Simulation summary

Task: estimate the r²SCAN+rVV10 result for a single layer of SnS-type SnTe (at +2% strain along the zigzag axis with the other axis held, uniform polarization reversal at fixed lattice, at the transition state) (remark: not checked against measurements).
Answer: shortest Sn-Te distance (Sn with 5 neighbors) 2.89 Å and longest Sn-Te distance (Sn with 5 neighbors) 3.47 Å